Computed values

* HfV2TaSi4 (Pmmm, No. 47), 4 GPa: PBE density of states within about 0.2 eV of the Fermi level 0.631 states/eV per atom
* BiSbS3 (Cm, No. 8): PBE+D3(BJ) density 5.858 g/cm³, mean distance to the nearest neighbour 2.579 Å, lattice constant a 14.30 Å, lattice constant b 3.844 Å, lattice constant c 8.826 Å, β of the conventional cell 94.14 °
* CoDy2C4 (Ibam, No. 72): PBE formation energy -0.28 eV/atom
* Al2BiLaO6 (R32, No. 155), +0.75% (0001) biaxial strain: CHGNet 0.3.0+D3(BJ) (machine-learned potential) energy relative to the unstrained cell 1.317 meV/atom, mean in-plane stress, positive in tension 2.619 GPa
* InScN2 (R-3m, No. 166), +3% (11-20) biaxial strain: PBEsol lattice constant a 3.310 Å, lattice constant c 16.02 Å, density 6.299 g/cm³, mean distance to the nearest neighbour 2.277 Å, shortest distance from Sc to its first shell of neighbours 2.257 Å, longest distance from Sc to its first shell of neighbours 2.308 Å
* Li6NiB4O10 (P-1): PBE+U net magnetic moment 0.10 μB/atom
* Ti6HfC7 (R-3m, No. 166): PBE volume 10.5 Å³/atom
* ZrBaO2Se (P4/mmm, No. 123), 5 GPa: HSE06@PBE calculated smallest direct gap 3.227 eV